Calculated properties

## triclinic RhCo₃Ag₂ in P1
HSE12s results
remark: doubtful: the cells may be in different spin or electronic states, so their differences needn't come from the stated change
largest spin moment on one atom: 2.439 μB